First-principles data

| compound | case | theory | remark | result |
|---|---|---|---|---|
| a-InGaZnO₄ | O atom (bonded to 2 In, 1 Ga and 1 Zn; 3.26 Å from the defect) at interstitial H (charge -1; as a hydroxyl; nearest metals Zn at 2.2 Å, Ga at 2.2 Å, Ga at 2.6 Å, Zn at 2.8 Å and In at 3.1 Å) | HSE06 on r²SCAN geometries | such values missed their lab check; a learned potential made the glass; metals trap two of the electrons, and in HSE06 such forms are almost never as stable as charge +1; includes a lasting rearrangement of the glass | ¹⁷O C_Q -3.43 MHz |
| a-SiO₂ with a surface OH coverage of 4.1 per nm² | reaction O-H* + HfCp(NMe2)3 → O-Hf(C5H5)(NMe2)2* + HNMe2 (HfCp(NMe2)3 = (cyclopentadienyl)tris(dimethylamido)hafnium) at a full inhibitor layer of methanesulfonic acid (bound by MeSO3H + OH* → CH3SO3* + H2O; 3.4 per nm²), less one molecule per cell,, A = 1.45 nm², P = 10 Pa | transition-state theory on optB88-vdW//r²SCAN+rVV10 | not checked against measurements; a spectator ligand has slipped on or left its metal; an unconfirmed saddle; one patch of a glass that a learned potential made; the slab has a lower form; with estimated vibrations | log10 of the net turnover frequency in s⁻¹ at 150 °C, neglecting competing reactions -0.5; log10 of the net turnover frequency in s⁻¹ at 250 °C, neglecting competing reactions -1.5; log10 of the net turnover frequency in s⁻¹ at 350 °C, neglecting competing reactions -2.2 |
| bare Ru(0001) | reaction AcOH → OAc* + H* (by O-H scission; AcOH = acetic acid), 1.01 nm² cell | RPBE//r²SCAN+rVV10 | r2SCAN+rVV10 missed its lab check on barriers | E_TS − E_IS, with the adsorbed state as initial state (IS) 0.58 eV; E_TS − E(separated reactants) 0.38 eV |
| EtSH adsorbed on Si(100)-(2×1), with one Cl on each dimer atom | 0.85 intact molecules per nm² | r²SCAN+rVV10 | - | adsorption-induced deformation energy of the surface 0.00 eV; adsorbate distortion energy 0.00 eV; ΔE_int of the deformed adsorbate and slab -0.27 eV; nonlocal dispersion component of E_ads -0.17 eV |